[DFT-r2SCAN] orthorhombic AcNiZn2 (space group Pnma, orthorhombic): ρ_calc = 8.34 g cm⁻³, energy above the lowest-energy combination of other phases = 45 meV atom⁻¹, cohesion energy = 3.07 eV/atom, total DOS at the Fermi energy = 0.70 per eV per atom
[DFT-r2SCAN] hexagonal Ca2PtGe3 (space group P6/mmm, hexagonal): ρ_calc = 6.25 g cm⁻³, energy above the lowest-energy combination of other phases = -36 meV atom⁻¹, cohesion energy = 4.40 eV/atom, total DOS at the Fermi energy = 0.23 per eV per atom
[r2SCAN+U+rVV10] monoclinic Ca2(O2)3 (space group C2/m, monoclinic): ρ_calc = 2.77 g cm⁻³, energy above the lowest-energy combination of other phases = 202 meV atom⁻¹
[DFT-r2SCAN] monoclinic Ba8In8O19 (space group Cm, monoclinic): ρ_calc = 6.34 g cm⁻³, energy above the lowest-energy combination of other phases = 15 meV atom⁻¹, cohesion energy = 4.84 eV/atom